VCu<sub>2</sub>CsS<sub>4</sub> (Ama2, No. 40) / r2SCAN+rVV10 / ΔE for S(s) release: 1.12 eV per atom / weight loss as sulfur in the first decomposition step: 9.7 %
HfTl<sub>2</sub>S<sub>3</sub> (P2<sub>1</sub>/m, No. 11) / r2SCAN+rVV10 / ΔE for S(s) release: 1.57 eV per atom / weight loss as sulfur in the first decomposition step: 4.7 %
VLiK<sub>2</sub>S<sub>4</sub> (Fddd, No. 70) / r2SCAN+rVV10 / ΔE for S(s) release: 0.44 eV per atom / weight loss as sulfur in the first decomposition step: 4.9 %
In<sub>5</sub>TlS<sub>8</sub> (C2/m, No. 12) / r2SCAN meta-GGA (remark: the crystal is unstable) / ΔE for S(s) release: 0.82 eV per atom
Sc<sub>5</sub>CsS<sub>8</sub> (C2/m, No. 12) / r2SCAN meta-GGA / ΔE for S(s) release: 2.31 eV per atom / weight loss as sulfur in the first decomposition step: 3.7 %
CsK2VS4 (P-4) / r2SCAN+rVV10 (remark: the crystal is unstable) / ΔE for S(s) release: 1.23 eV per atom